## B4Hf2Ru5 in Pbam, #55
r²SCAN results
g(EF): 0.41 per eV per atom

## Ba4Ag in Pm-3m
r²SCAN results
principal EFG component Vzz at the Ag site: 0.00 ×10²¹ V/m²